Computed values

ZnO in #186, wurtzite structure, in biaxial tension in (11-20), equal strains in the plane, free along its normal; DFT (r2SCAN); Zn-O bond length (most elongated bond) under a biaxial strain of 0%: 1.982 Å; Zn-O bond length (most elongated bond) under a biaxial strain of 0.8%: 1.986 Å; Zn-O bond length (most elongated bond) under a biaxial strain of 2%: 1.994 Å; Zn-O bond length (most elongated bond) under a biaxial strain of 4%: 2.015 Å; Zn-O bond length (most elongated bond) under a biaxial strain of 6%: 2.041 Å; Zn-O bond length (most elongated bond) under a biaxial strain of 8%: 2.072 Å